First-principles data

We ran RPBE on In2O3 [Ia-3] (bixbyite-type structure, in tension along [110], other stresses relaxed) and found that its σ_true at 1% tensile strain is 1.39 GPa, its σ_true at 2.5% tensile strain is 3.33 GPa, its σ_true at 5% tensile strain is 6.21 GPa, its σ_true at 7.5% tensile strain is 8.60 GPa, its σ_true at 10% tensile strain is 10.5 GPa and its σ_true at 12.5% tensile strain is 11.6 GPa.
When ordered Sn-for-Mo substitution (1 per 16 Mo sites) in Mo [Im-3m, #229] (Mo15Sn (Pm-3m), neutral cell, [100] uniaxial tension with lateral and shear stresses relaxed) is calculated with DFT (r2SCAN), the σ_true at 15% tensile strain is 23.8 GPa and the σ_true at 17.5% tensile strain is 22.6 GPa.
We ran DFT (PBEsol) on ordered Os-for-Cu substitution (1 per 16 Cu sites) in Cu [Fm-3m, #225] (neutral Cu15Os cell of space group Im-3m, uniaxial tension along [110], other stress components relaxed) and found that its σ_true at 1% tensile strain is 1.46 GPa, its σ_true at 2.5% tensile strain is 3.22 GPa, its σ_true at 5% tensile strain is 5.05 GPa, its σ_true at 6.2% tensile strain is 5.40 GPa, its σ_true at 7% tensile strain is 5.44 GPa and its σ_true at 7.5% tensile strain is 5.44 GPa.
We ran DFT (r2SCAN) on Al2Pt [Fm-3m, #225] (fluorite-type, strain applied normal to the (100) planes, in-plane lattice constrained) and found that its σ_true at 1.2% tensile strain is 2.21 GPa, its σ_true at 3% tensile strain is 5.24 GPa, its σ_true at 6% tensile strain is 9.73 GPa, its σ_true at 9% tensile strain is 13.6 GPa, its σ_true at 12% tensile strain is 16.9 GPa and its σ_true at 15% tensile strain is 19.7 GPa.
When AlAs [F-43m, #216] (relaxed [100] tensile loading at a fixed hydrostatic pressure of 4 GPa, with the pressurized crystal as the stress and strain reference) is calculated with DFT (r2SCAN), the σ_true at 1% tensile strain is 0.83 GPa, the σ_true at 2.5% tensile strain is 2.16 GPa, the σ_true at 5% tensile strain is 4.54 GPa, the σ_true at 7.5% tensile strain is 7.18 GPa, the σ_true at 10% tensile strain is 9.90 GPa and the σ_true at 12.5% tensile strain is 12.8 GPa.
When AlFe [Pm-3m, #221] (under uniaxial tension along [111], all other stress components relaxed) is calculated with RPBE, the σ_true at 1% tensile strain is 3.19 GPa, the σ_true at 2.5% tensile strain is 7.44 GPa, the σ_true at 5% tensile strain is 13.3 GPa, the σ_true at 7.5% tensile strain is 17.8 GPa, the σ_true at 10% tensile strain is 21.2 GPa and the σ_true at 12.5% tensile strain is 23.5 GPa.
When SiC [F-43m, #216] (relaxed [100] tensile loading at a fixed hydrostatic pressure of 8 GPa, with the pressurized crystal as the stress and strain reference) is calculated with DFT (r2SCAN), the σ_true at 15% tensile strain is 60.6 GPa, the σ_true at 17.5% tensile strain is 70.3 GPa, the σ_true at 20% tensile strain is 79.3 GPa, the σ_true at 22.5% tensile strain is 87.8 GPa, the σ_true at 25% tensile strain is 95.2 GPa and the σ_true at 27.5% tensile strain is 101.7 GPa.
When CaO [Fm-3m, #225] (under uniaxial tension along [111], all other stress components relaxed) is calculated with DFT (PBEsol) (remark: past the first instability in r2SCAN), the σ_true at 35% tensile strain is 52.3 GPa, the σ_true at 37.5% tensile strain is 53.2 GPa, the σ_true at 40% tensile strain is 53.6 GPa, the σ_true at 42.5% tensile strain is 53.7 GPa, the σ_true at 45% tensile strain is 53.3 GPa and the σ_true at 47.5% tensile strain is 53.0 GPa.
When ordered Y-for-Ru substitution (1 per 16 Ru sites) in Ru [P63/mmc, #194] (charge-neutral Ru15Y cell with P-6m2 symmetry, under [0001] uniaxial tensile stress, remaining stresses zero) is calculated with DFT (r2SCAN) (remark: run without spin, though a magnetic state lies lower at the highest stress), the σ_true at 15% tensile strain is 28.4 GPa, the σ_true at 17.5% tensile strain is 28.4 GPa and the σ_true at 20% tensile strain is 27.6 GPa.
When Ni3Si [Pm-3m] (L12 structure, in tension along [100], other stresses relaxed) is calculated with RPBE (remark: past the first instability in r2SCAN), the σ_true at 5% tensile strain is 10.2 GPa, the σ_true at 7.5% tensile strain is 15.1 GPa, the σ_true at 10% tensile strain is 19.8 GPa, the σ_true at 12.5% tensile strain is 23.9 GPa, the σ_true at 15% tensile strain is 27.4 GPa and the σ_true at 17.5% tensile strain is 30.1 GPa.
We ran DFT (PBEsol) on W5Si3 [I4/mcm, #140] (W5Si3-type phase, stretched in the [001] direction under uniaxial stress conditions) (remark: past the first instability in r2SCAN) and found that its σ_true at 7.5% tensile strain is 18.2 GPa, its σ_true at 10% tensile strain is 22.2 GPa, its σ_true at 12.5% tensile strain is 24.8 GPa, its σ_true at 15% tensile strain is 26.5 GPa, its σ_true at 17.5% tensile strain is 28.1 GPa and its σ_true at 20% tensile strain is 29.4 GPa.
When ZrN [Fm-3m, #225] (under uniaxial tension along [110], all other stress components relaxed) is calculated with DFT (r2SCAN), the σ_true at 15% tensile strain is 37.9 GPa, the σ_true at 17.5% tensile strain is 40.8 GPa and the σ_true at 20% tensile strain is 42.9 GPa.
When AlTi [P4/mmm, #123] (L1₀, uniaxial strain perpendicular to (001), in-plane lattice clamped) is calculated with RPBE, the σ_true at 1.2% tensile strain is 1.95 GPa and the σ_true at 3% tensile strain is 4.70 GPa.
We ran DFT (r2SCAN) on ordered Ge-for-W substitution (1 per 16 W sites) in W [Im-3m, #229] (W15Ge (Pm-3m), neutral cell, [100] uniaxial tension with lateral and shear stresses relaxed) and found that its σ_true at 1% tensile strain is 3.70 GPa, its σ_true at 2.5% tensile strain is 8.78 GPa, its σ_true at 5% tensile strain is 15.8 GPa, its σ_true at 7.5% tensile strain is 21.1 GPa, its σ_true at 10% tensile strain is 23.8 GPa and its σ_true at 12.5% tensile strain is 25.3 GPa.
We ran DFT (PBEsol) on SrF2 [Fm-3m] (fluorite-type structure, in tension along [110], other stresses relaxed) and found that its σ_true at 1% tensile strain is 0.85 GPa, its σ_true at 2.5% tensile strain is 2.09 GPa, its σ_true at 5% tensile strain is 4.02 GPa, its σ_true at 7.5% tensile strain is 5.74 GPa, its σ_true at 10% tensile strain is 7.21 GPa and its σ_true at 12.5% tensile strain is 8.41 GPa.
We ran RPBE on NbN [Fm-3m] (in uniaxial strain normal to (100), lateral lattice held) (remark: in r2SCAN the structure is unstable, or nearly so, even before it's strained) and found that its σ_true at 15% tensile strain is 29.9 GPa and its σ_true at 18% tensile strain is 28.9 GPa.
When Al2Cu [I4/mcm, #140] (C16 structure, uniaxial tension along [110], all other stress components relaxed) is calculated with DFT (r2SCAN) (remark: the structure may change to another form before the highest stress; past the first instability in r2SCAN), the σ_true at 15% tensile strain is 13.5 GPa, the σ_true at 17.5% tensile strain is 13.4 GPa, the σ_true at 20% tensile strain is 13.7 GPa, the σ_true at 22.5% tensile strain is 14.4 GPa, the σ_true at 25% tensile strain is 14.8 GPa and the σ_true at 26.2% tensile strain is 14.6 GPa.
We ran DFT (r2SCAN) on HfB2 [P6/mmm] (AlB2-type structure, in tension along [10-10], other stresses relaxed) and found that its σ_true at 12.5% tensile strain is 35.2 GPa, its σ_true at 13.8% tensile strain is 34.6 GPa and its σ_true at 15% tensile strain is 33.6 GPa.
When NaCl [Fm-3m, #225] (under uniaxial tension along [100], all other stress components relaxed) is calculated with DFT (PBEsol) (remark: past the first instability in r2SCAN), the σ_true at 14.4% tensile strain is 2.82 GPa, the σ_true at 15% tensile strain is 2.83 GPa, the σ_true at 17.5% tensile strain is 2.81 GPa and the σ_true at 20% tensile strain is 2.74 GPa.
When WSe2 [P63/mmc, #194] (2H, tensile loading ∥ [0001], uniaxial stress state) is calculated with optB88-vdW, the σ_true at 12.5% tensile strain is 1.55 GPa and the σ_true at 15% tensile strain is 1.50 GPa.
When RuSi [Pm-3m, #221] (strained along the (111) plane normal, no lateral cell relaxation) is calculated with DFT (r2SCAN) (remark: past the first instability in r2SCAN), the σ_true at 27% tensile strain is 33.4 GPa, the σ_true at 30% tensile strain is 33.4 GPa, the σ_true at 33% tensile strain is 33.5 GPa, the σ_true at 36% tensile strain is 33.5 GPa, the σ_true at 39% tensile strain is 33.5 GPa and the σ_true at 42% tensile strain is 33.5 GPa.
When Rh2Si [Pnma] (Co2Si-type structure, axes b < a < c, in tension along [001], other stresses relaxed) is calculated with DFT (r2SCAN), the σ_true at 15% tensile strain is 11.0 GPa, the σ_true at 17.5% tensile strain is 11.2 GPa, the σ_true at 20% tensile strain is 11.2 GPa and the σ_true at 22.5% tensile strain is 11.0 GPa.
When Ga2O3 [C2/m, #12] (β-Ga₂O₃-type cell with a longest and b shortest, β = 104°, strain applied only perpendicular to the (010) planes, transverse dimensions held constant) is calculated with DFT (r2SCAN) (remark: past the first instability in r2SCAN), the σ_true at 27% tensile strain is 31.4 GPa.
When AlCo [Pm-3m, #221] (under uniaxial tension along [211], all other stress components relaxed) is calculated with DFT (r2SCAN) (remark: run without spin, though a magnetic state lies lower at the highest stress), the σ_true at 15% tensile strain is 26.9 GPa, the σ_true at 17.5% tensile strain is 27.7 GPa, the σ_true at 20% tensile strain is 27.7 GPa and the σ_true at 22.5% tensile strain is 27.1 GPa.